Task: estimate the PBEsol+D3(BJ) result for Al2In2AsBi3 (Pmm2) (remark: doubtful: it includes the strain energy of another functional's geometry).
Answer: heat of formation 0.10 eV atom⁻¹

Q: What does GGA-PBEsol give for Cd2Zn2SSe3 (P3m1)?
A: The heat of formation is -0.62 eV atom⁻¹.

Task: estimate the MS-B86bl result for BaSn2Te3 (P-3m1).
Answer: heat of formation -0.74 eV atom⁻¹

Task: estimate the r²SCAN result for potassium hexafluoroplatinate(V) (KPtF6) (R-3).
Answer: heat of formation -1.92 eV atom⁻¹

Task: estimate the optB88-vdW result for TiPtTe4 (P-3m1).
Answer: heat of formation -0.58 eV atom⁻¹

Q: What does rev-vdW-DF2 give for CrMoAu10 (C2/m) (remark: doubtful: it includes the strain energy of another functional's geometry)?
A: The heat of formation is 0.14 eV atom⁻¹.

Q: What does LDA give for MgZrAuAg (F-43m)?
A: The heat of formation is -0.45 eV atom⁻¹.

Experimentally, GeO2 (amorphous) has a formation enthalpy of -129.08 kcal/mol.
Q: What does RPA@r2SCAN give for germanium dioxide (GeO2) (Cc)?
A: The heat of formation is -1.80 eV atom⁻¹.

Q: What does HSE06 give for HfIr2 (Cmmm)?
A: The heat of formation is -0.99 eV atom⁻¹.

Task: estimate the GGA-PBEsol result for SrGaAlS4 (P4/nbm).
Answer: heat of formation -1.34 eV atom⁻¹

Task: estimate the AM05 result for MgAg2SnTe4 (I-42m) (remark: doubtful: it includes the strain energy of another functional's geometry).
Answer: heat of formation -0.27 eV atom⁻¹

Q: What does BLYP give for AlLaPt (P4/nmm) (remark: doubtful: it includes the strain energy of another functional's geometry)?
A: The heat of formation is -1.08 eV atom⁻¹.

Task: estimate the PET-OMAD-S (machine-learned potential) result for LaRhGe3 (I4mm).
Answer: heat of formation -0.80 eV atom⁻¹

Q: What does GGA-PBEsol give for Zn3SeTe2 (Imm2)?
A: The heat of formation is -0.48 eV atom⁻¹.

Q: What does MACE-MPA-0 (machine-learned potential) give for CsLiS (P-6m2)?
A: The heat of formation is -1.11 eV atom⁻¹.

Q: What does r2SCAN+rVV10 give for ScHfO2 (P6_3/mmc)?
A: The heat of formation is -2.76 eV atom⁻¹.

Q: What does PET-OMat-S (machine-learned potential) give for Sn3C (R-3m)?
A: The heat of formation is 0.65 eV atom⁻¹.

Q: What does GGA-PBEsol give for Ca2Sc2Si2O (I4/mmm)?
A: The heat of formation is -1.42 eV atom⁻¹.

Q: What does LDA give for InAl2B2N5 (Imm2) (remark: doubtful: it includes the strain energy of another functional's geometry)?
A: The heat of formation is -1.01 eV atom⁻¹.

Q: What does SCAN+rVV10 give for Sn2SSe2Te (P3m1)?
A: The heat of formation is -0.28 eV atom⁻¹.

Q: What does LAK give for Sn7Ge3Si2 (P3m1) (remark: doubtful: it includes the strain energy of another functional's geometry)?
A: The heat of formation is 0.15 eV atom⁻¹.

Q: What does optB88-vdW give for Ca3ZnAl3Sn2 (P-62m) (remark: doubtful: it includes the strain energy of another functional's geometry)?
A: The heat of formation is -0.46 eV atom⁻¹.

Q: What does PET-OMat-S (machine-learned potential) give for HfLi3CuZn (R3m)?
A: The heat of formation is 0.06 eV atom⁻¹.

Task: estimate the BEEF-vdW result for FeMn3PtNi4 (Imm2) (remark: not the ground state; doubtful: it includes the strain energy of another functional's geometry).
Answer: heat of formation -0.03 eV atom⁻¹

Q: What does r²SCAN give for Au3Ag2 (C2/m)?
A: The heat of formation is -0.06 eV atom⁻¹.

Task: estimate the r²SCAN result for MgZr3Pt2PdAl2 (Amm2).
Answer: heat of formation -0.93 eV atom⁻¹

Task: estimate the LDA result for ZnScAlSe3Te (P1).
Answer: heat of formation -0.85 eV atom⁻¹

Task: estimate the HSE06 result for Ti2Ta3 (R-3m) (remark: doubtful: it includes the strain energy of another functional's geometry).
Answer: heat of formation 0.10 eV atom⁻¹

Q: What does PET-OMAD-S (machine-learned potential) give for MgHgS2 (P-4m2)?
A: The heat of formation is -0.80 eV atom⁻¹.

Q: What does HSE06 give for Nb2W2C3 (R3m) (remark: doubtful: it includes the strain energy of another functional's geometry)?
A: The heat of formation is -0.31 eV atom⁻¹.

Q: What does r²SCAN give for LuGaCO (R-3m)?
A: The heat of formation is -1.58 eV atom⁻¹.

Q: What does SevenNet-l3i5 (machine-learned potential) give for Cd4Zn2Se3STe2 (C2)?
A: The heat of formation is -0.58 eV atom⁻¹.